{"compound": "La2O6S", "space_group": "C2/c", "experiment": "density = 5.58 g/cm³ (X-ray density)", "method": "r2SCAN+rVV10", "density [g cm⁻³]": 5.51, "energy relative to competing phases [meV per atom]": -134, "cohesive energy [eV per atom]": 6.20}
{"compound": "Y3H2S3", "space_group": "I4/mmm", "method": "r2SCAN+rVV10", "density [g cm⁻³]": 4.27, "energy relative to competing phases [meV per atom]": 110, "cohesive energy [eV per atom]": 5.20, "DOS at the Fermi level [per eV per atom]": 0.40}
{"compound": "ScRh2Tl", "space_group": "Fm-3m", "method": "r2SCAN meta-GGA", "density [g cm⁻³]": 11.27, "energy relative to competing phases [meV per atom]": -42, "cohesive energy [eV per atom]": 4.89, "DOS at the Fermi level [per eV per atom]": 0.18}
{"compound": "BiYCI2", "space_group": "P3m1", "method": "r2SCAN+D4", "density [g cm⁻³]": 6.72, "energy relative to competing phases [meV per atom]": 570}
{"compound": "AgRhC2O6", "space_group": "P6_3/m", "method": "r2SCAN+D4", "density [g cm⁻³]": 5.07, "energy relative to competing phases [meV per atom]": -3}
{"compound": "RhMgCaH6", "space_group": "F-43m", "method": "r2SCAN meta-GGA", "density [g cm⁻³]": 2.99, "cohesive energy [eV per atom]": 2.95, "DOS at the Fermi level [per eV per atom]": 0.141}
{"compound": "HgNa2O2", "space_group": "I4/mmm", "method": "r2SCAN meta-GGA", "density [g cm⁻³]": 6.10, "energy relative to competing phases [meV per atom]": -144}
{"compound": "BaIBr", "space_group": "R3m", "experiment": "BaIBr (Pnma): density = 5.2 g/cm³ (single crystal, Eu-doped)", "method": "r2SCAN+rVV10", "density [g cm⁻³]": 4.27, "energy relative to competing phases [meV per atom]": 270, "cohesive energy [eV per atom]": 3.82}
{"compound": "Ba3Ni4P4H2", "space_group": "I4/mmm", "method": "r2SCAN meta-GGA", "density [g cm⁻³]": 5.24, "energy relative to competing phases [meV per atom]": 150, "cohesive energy [eV per atom]": 3.99, "DOS at the Fermi level [per eV per atom]": 0.50}
{"compound": "TcTi2", "space_group": "I4/mmm", "method": "r2SCAN meta-GGA", "density [g cm⁻³]": 6.75, "cohesive energy [eV per atom]": 5.60, "DOS at the Fermi level [per eV per atom]": 0.62}
{"compound": "RhLiH", "space_group": "P4/mmm", "method": "r2SCAN meta-GGA", "density [g cm⁻³]": 6.68, "energy relative to competing phases [meV per atom]": 140, "cohesive energy [eV per atom]": 3.34, "DOS at the Fermi level [per eV per atom]": 0.44}
{"compound": "Bi2RbF7", "space_group": "Cmmm", "method": "r2SCAN meta-GGA", "density [g cm⁻³]": 5.54, "cohesive energy [eV per atom]": 3.83}